Simulation summary

[DFT (LDA)] trigonal Al2Ta4CN (P-3m1), O on the N site, substitution level 1/4 (remark: doubtful: it includes the strain energy of another functional's geometry): substitution energy = -0.48 eV
[DFT-PBEsol] Sc7BCl12 (R-3), Hf substituting for Sc (next to 6 Cl), 1 in 14: substitution energy = 1.90 eV